Relaxed structures from a DFT study of Si on C's site next to vanadium (V, which isn't a vacancy) on Si's site in SiC (P63mc); 4H polytype

They can include metastable forms, forms that only their symmetry keeps from distorting, and reference structures, such as a clean host or a free molecule. Many lattices were held, and may come from another functional. Learned potentials proposed many of the starting structures, and made any amorphous part.

A supercell with the defect (47 C, 48 Si and 1 V atoms, charge +3), relaxed in r2SCAN:
96
Lattice="9.2337 5.3311 0 -9.2337 5.3311 0 0 5.3311 10.0772" pbc="T T T"
Si -6.14 5.316 0.01
Si 3.086 5.337 0.011
Si 6.105 5.301 0.008
Si -3.092 5.357 0.014
Si -0.004 5.357 0.013
Si -4.606 8.001 0.009
Si -1.534 7.979 0.011
Si 1.556 7.973 0.013
Si 4.604 8.006 0.011
Si 1.621 2.711 0.059
Si -1.617 2.808 0.112
Si 0.084 10.528 0.105
C -1.545 2.678 1.939
C 1.548 2.67 1.907
C -6.16 5.337 1.886
C -3.08 5.335 1.897
C 0.004 5.328 1.892
C 3.087 5.333 1.892
C 6.186 5.348 1.867
C -4.609 8.001 1.887
C -1.537 7.994 1.892
C 1.544 7.993 1.896
C 4.614 7.993 1.888
C 0.011 10.652 1.935
Si 0.007 1.782 2.53
Si -4.624 4.437 2.509
Si 4.622 4.441 2.511
Si -1.539 4.465 2.541
Si 1.545 4.453 2.531
Si -6.141 7.107 2.532
Si -3.076 7.111 2.522
Si 0.005 7.109 2.517
Si 3.081 7.106 2.525
Si 6.144 7.115 2.538
Si -1.536 9.759 2.533
Si 1.559 9.76 2.542
C -1.541 4.448 4.428
C 1.538 4.443 4.424
C -6.155 7.107 4.419
C -3.078 7.105 4.417
C 0.002 7.107 4.413
C 3.074 7.101 4.419
C 6.153 7.104 4.421
C -4.604 9.771 4.398
C -1.542 9.771 4.423
C 1.536 9.769 4.428
C 4.59 9.756 4.389
C 0 12.447 4.411
Si -3.12 5.311 4.967
Si 0.001 5.341 5.019
Si 3.092 5.322 5.007
Si -7.694 7.996 5.038
Si -4.617 7.997 5.03
Si -1.533 7.99 5.014
Si 1.539 7.993 5.019
Si 4.609 7.989 5.031
Si 7.692 7.996 5.034
Si -3.079 10.661 5.039
Si -0.003 10.677 5.013
Si 3.071 10.662 5.034
C -4.617 7.989 6.923
C 1.528 7.989 6.947
C 4.597 7.975 6.923
C -6.115 10.627 6.902
C 6.027 10.588 6.851
C -3.074 10.651 6.928
C -0.01 10.714 6.906
C 3.051 10.656 6.925
C -1.548 13.331 6.924
C 1.533 13.335 6.927
C -0.011 5.347 6.958
C -1.53 7.976 6.956
Si -1.732 6.106 7.318
Si 1.635 6.181 7.46
Si 6.131 8.843 7.538
Si 0.012 8.99 7.457
Si 4.567 11.552 7.54
Si -6.156 8.865 7.554
Si -3.101 8.887 7.573
Si 3.085 8.89 7.563
Si -4.605 11.543 7.556
Si -1.558 11.563 7.557
Si 1.539 11.567 7.557
Si -0.009 14.196 7.572
V -0.254 6.97 8.702
C 1.543 6.227 9.446
C -6.164 8.886 9.448
C 0.009 8.887 9.448
C 6.184 8.896 9.433
C -4.623 11.566 9.449
C 4.64 11.566 9.435
C -3.117 8.919 9.46
C 3.104 8.902 9.452
C -1.544 11.546 9.451
C 1.55 11.536 9.451
C 0.01 14.168 9.46

A supercell with the defect (47 C, 48 Si and 1 V atoms, charge +3), relaxed in HSE06:
96
Lattice="9.2337 5.3311 0 -9.2337 5.3311 0 0 5.3311 10.0772" pbc="T T T"
Si -6.14 5.317 0.01
Si 3.083 5.337 0.011
Si 6.087 5.29 0.016
Si -3.091 5.356 0.014
Si -0.003 5.355 0.013
Si -4.607 7.999 0.009
Si -1.533 7.979 0.011
Si 1.556 7.974 0.013
Si 4.604 8.007 0.011
Si 1.619 2.71 0.058
Si -1.609 2.811 0.105
Si 0.091 10.532 0.1
C -1.544 2.676 1.934
C 1.548 2.67 1.907
C -6.161 5.336 1.886
C -3.08 5.334 1.898
C 0.003 5.328 1.892
C 3.086 5.333 1.893
C 6.185 5.348 1.868
C -4.609 8 1.888
C -1.537 7.994 1.893
C 1.543 7.993 1.896
C 4.614 7.993 1.888
C 0.01 10.654 1.931
Si 0.007 1.782 2.529
Si -4.624 4.437 2.509
Si 4.62 4.44 2.513
Si -1.539 4.464 2.541
Si 1.544 4.452 2.532
Si -6.142 7.107 2.532
Si -3.076 7.11 2.523
Si 0.005 7.108 2.518
Si 3.08 7.107 2.527
Si 6.144 7.116 2.536
Si -1.535 9.759 2.533
Si 1.559 9.76 2.542
C -1.541 4.448 4.429
C 1.538 4.443 4.425
C -6.155 7.106 4.419
C -3.077 7.104 4.419
C 0.002 7.107 4.416
C 3.073 7.101 4.421
C 6.153 7.104 4.42
C -4.604 9.77 4.399
C -1.541 9.771 4.422
C 1.535 9.769 4.429
C 4.589 9.756 4.39
C 0 12.447 4.409
Si -3.12 5.311 4.966
Si 0.002 5.341 5.021
Si 3.092 5.321 5.007
Si -7.694 7.996 5.037
Si -4.617 7.996 5.03
Si -1.532 7.991 5.015
Si 1.537 7.992 5.023
Si 4.609 7.989 5.031
Si 7.692 7.996 5.033
Si -3.079 10.661 5.039
Si -0.003 10.677 5.012
Si 3.071 10.661 5.034
C -4.617 7.988 6.923
C 4.596 7.975 6.924
C -6.113 10.626 6.901
C -3.073 10.65 6.928
C 6.026 10.588 6.854
C -0.011 10.717 6.904
C 3.049 10.655 6.926
C -1.549 13.332 6.924
C 1.532 13.336 6.927
C -0.012 5.35 6.961
C -1.528 7.975 6.958
C 1.524 7.987 6.953
Si -1.731 6.108 7.315
Si 1.639 6.177 7.462
Si 6.13 8.843 7.538
Si 0.012 8.995 7.46
Si 4.566 11.552 7.54
Si -6.155 8.864 7.555
Si -3.1 8.886 7.571
Si 3.083 8.889 7.564
Si -4.604 11.542 7.556
Si -1.559 11.564 7.557
Si 1.538 11.568 7.557
Si -0.01 14.198 7.571
V -0.247 6.972 8.685
C 1.544 6.227 9.444
C -6.164 8.886 9.448
C 0.009 8.888 9.447
C 6.184 8.896 9.434
C -4.623 11.565 9.449
C 4.639 11.566 9.436
C -3.115 8.916 9.459
C 3.104 8.902 9.453
C -1.544 11.546 9.451
C 1.548 11.537 9.451
C 0.008 14.171 9.459

A supercell with the defect (47 C, 48 Si and 1 V atoms, charge +3), relaxed in PBEsol:
96
Lattice="9.2337 5.3311 0 -9.2337 5.3311 0 0 5.3311 10.0772" pbc="T T T"
Si -6.143 5.318 0.009
Si 3.088 5.339 0.012
Si 6.121 5.309 0.002
Si -3.091 5.353 0.015
Si -0.004 5.354 0.012
Si -4.603 8.003 0.009
Si -1.533 7.978 0.011
Si 1.553 7.975 0.014
Si 4.603 8.007 0.011
Si 1.618 2.709 0.054
Si -1.613 2.79 0.103
Si 0.069 10.541 0.097
C -1.545 2.678 1.939
C 1.546 2.67 1.905
C -6.162 5.338 1.886
C -3.08 5.334 1.899
C 0.004 5.327 1.892
C 3.087 5.333 1.893
C 6.19 5.35 1.865
C -4.607 8.001 1.888
C -1.537 7.993 1.894
C 1.543 7.993 1.897
C 4.613 7.992 1.889
C 0.011 10.653 1.935
Si 0.005 1.781 2.529
Si -4.624 4.437 2.508
Si 4.626 4.442 2.507
Si -1.538 4.463 2.541
Si 1.545 4.453 2.531
Si -6.141 7.108 2.531
Si -3.075 7.111 2.524
Si 0.005 7.108 2.518
Si 3.079 7.108 2.527
Si 6.145 7.116 2.538
Si -1.535 9.759 2.535
Si 1.557 9.76 2.541
C -1.54 4.449 4.431
C 1.537 4.443 4.425
C -6.155 7.107 4.418
C -3.076 7.105 4.42
C 0.002 7.106 4.415
C 3.072 7.101 4.422
C 6.153 7.104 4.421
C -4.601 9.77 4.395
C -1.542 9.769 4.426
C 1.535 9.768 4.43
C 4.588 9.755 4.388
C 0 12.448 4.41
Si -3.119 5.312 4.966
Si 0 5.342 5.026
Si 3.093 5.32 5.003
Si -7.694 7.996 5.038
Si -4.616 7.997 5.028
Si -1.532 7.988 5.022
Si 1.535 7.991 5.023
Si 4.609 7.989 5.032
Si 7.692 7.997 5.034
Si -3.079 10.661 5.04
Si -0.003 10.678 5.01
Si 3.071 10.662 5.033
C 6.018 10.583 6.849
C -4.616 7.987 6.921
C 4.594 7.973 6.923
C -6.107 10.62 6.898
C -3.073 10.648 6.928
C -0.012 10.725 6.903
C 3.046 10.655 6.924
C -1.549 13.333 6.923
C 1.532 13.337 6.927
C -0.013 5.354 6.967
C -1.525 7.971 6.965
C 1.522 7.986 6.958
Si -1.741 6.101 7.34
Si 1.643 6.173 7.456
Si 6.128 8.841 7.539
Si 0.009 9.001 7.453
Si 4.563 11.551 7.54
Si -6.155 8.861 7.555
Si -3.1 8.884 7.575
Si 3.083 8.889 7.565
Si -4.602 11.541 7.558
Si -1.561 11.566 7.558
Si 1.538 11.571 7.559
Si -0.012 14.199 7.575
V -0.225 6.987 8.675
C 1.54 6.222 9.44
C -6.166 8.886 9.447
C 0.004 8.888 9.442
C 6.187 8.898 9.433
C -4.623 11.566 9.45
C 4.643 11.566 9.435
C -3.118 8.915 9.46
C 3.104 8.902 9.451
C -1.545 11.544 9.451
C 1.551 11.537 9.452
C 0.007 14.17 9.46

A supercell with the defect (47 C, 48 Si and 1 V atoms, charge +3), relaxed in RPBE:
96
Lattice="9.2337 5.3311 0 -9.2337 5.3311 0 0 5.3311 10.0772" pbc="T T T"
Si -6.141 5.317 0.01
Si 3.094 5.339 0.01
Si -3.092 5.356 0.015
Si -0.004 5.355 0.013
Si -4.6 8.008 0.007
Si -1.535 7.978 0.011
Si 1.556 7.973 0.014
Si 4.603 8.005 0.01
Si 1.619 2.71 0.056
Si -1.623 2.798 0.114
Si 0.072 10.528 0.107
C -1.544 2.679 1.944
C 1.547 2.67 1.907
C -6.16 5.338 1.886
C -3.08 5.335 1.899
C 0.005 5.328 1.893
C 3.089 5.334 1.892
C 6.194 5.353 1.86
C -4.606 8.002 1.886
C -1.536 7.994 1.894
C 1.544 7.993 1.898
C 4.614 7.992 1.888
C 0.012 10.653 1.94
Si 0.007 1.782 2.53
Si -4.624 4.437 2.507
Si 4.63 4.445 2.503
Si -1.538 4.466 2.542
Si 1.547 4.454 2.531
Si -6.139 7.109 2.53
Si -3.075 7.112 2.523
Si 0.005 7.109 2.519
Si 3.081 7.107 2.526
Si 6.145 7.115 2.539
Si -1.536 9.759 2.536
Si 1.56 9.76 2.543
C -1.54 4.449 4.43
C 1.537 4.443 4.425
C -6.155 7.107 4.417
C -3.077 7.105 4.418
C 0.002 7.107 4.415
C 3.073 7.101 4.42
C 6.153 7.103 4.422
C -4.601 9.771 4.393
C -1.542 9.769 4.427
C 1.535 9.769 4.43
C 4.587 9.755 4.387
C 0 12.447 4.41
Si -3.12 5.311 4.962
Si 0 5.342 5.024
Si 3.093 5.321 5.004
Si -7.694 7.996 5.038
Si -4.617 7.999 5.027
Si -1.533 7.987 5.019
Si 1.537 7.992 5.021
Si 4.609 7.989 5.031
Si 7.692 7.996 5.033
Si -3.079 10.661 5.04
Si -0.003 10.677 5.011
Si 3.071 10.662 5.033
C 6.013 10.581 6.845
C -4.617 7.988 6.92
C 4.594 7.972 6.923
C -6.11 10.622 6.899
C -3.074 10.648 6.928
C -0.013 10.721 6.905
C 3.046 10.655 6.924
C -1.549 13.331 6.923
C 1.531 13.336 6.927
C -0.015 5.349 6.964
C -1.531 7.971 6.963
C 1.525 7.988 6.952
Si -1.745 6.098 7.325
Si 1.639 6.176 7.458
Si 6.129 8.84 7.539
Si 0.01 8.995 7.456
Si 4.563 11.553 7.54
Si -6.156 8.862 7.555
Si -3.102 8.885 7.574
Si 3.084 8.89 7.564
Si -4.604 11.541 7.558
Si -1.561 11.565 7.558
Si 1.538 11.569 7.559
Si -0.012 14.197 7.574
V -0.25 6.972 8.698
C 1.54 6.222 9.444
C -6.165 8.886 9.447
C 0.004 8.888 9.446
C 3.105 8.903 9.45
C 6.19 8.903 9.432
C -4.623 11.569 9.449
C 4.648 11.567 9.433
C -3.12 8.919 9.46
C -1.545 11.544 9.451
C 1.553 11.535 9.452
C 0.009 14.165 9.46
Si 6.149 10.658 10.065
